Q: What does rev-vdW-DF2 give for F* on Ru(0001) with 5.9 pre-adsorbed N* per nm² (surface cell area 1.02 nm²)?
A: The total net Bader charge summed over the adsorbate atoms is -0.58 e, the work-function difference between the surface with and without the adsorbate is 0.34 eV and the ω_max of the adsorbate (harmonic) is 498 1/cm.

Task: estimate the rev-vdW-DF2 result for Mo(C6H6)2 adsorbed on Mo(110) with a precoverage of 1.1 C6H6 nm⁻² (surface cell area 1.75 nm²).
Answer: total net Bader charge summed over the adsorbate atoms -0.78 e, work-function difference between the surface with and without the adsorbate -0.39 eV and ω_max of the adsorbate (harmonic) 3092 1/cm

Q: What does r²SCAN+rVV10 give for tricarbonyl(1,3-cyclohexadiene)ruthenium adsorbed on amorphous SiO2 with 4.1 F per nm² (coverage 0.69 per nm², intact) (remark: one small patch, and a learned potential made the glass; the surface is metastable, as it has a lower form)?
A: The q_ads (Bader, net) is 0.02 e and the shift in the local vacuum level above the surface upon adsorption is -0.15 eV.